Calculated properties

According to r2SCAN on an unrelaxed geometry taken from a crystal, gaseous Co(C9H21Si2)2 (C9H21Si2 has SMILES C[Si](C)(C)C=C[CH-][Si](C)(C)C) (of the crystal in space group P21/c, Z = 4 (primitive cell)) has an E(S = 3/2) − E(S = 1/2) of 162 kJ/mol and an E(S = 5/2) − E(S = 1/2) of 506 kJ/mol. According to r2SCAN on an unrelaxed geometry taken from a crystal, gaseous Co(C15H23Si2)2 (C15H23Si2 has SMILES C[Si](C)(C)c1cc([Si](C)(C)C)[c-]2ccccc12) (of the crystal in space group P21/c, Z = 4 (primitive cell)) has an E(S = 3/2) − E(S = 1/2) of 79 kJ/mol and an E(S = 5/2) − E(S = 1/2) of 389 kJ/mol.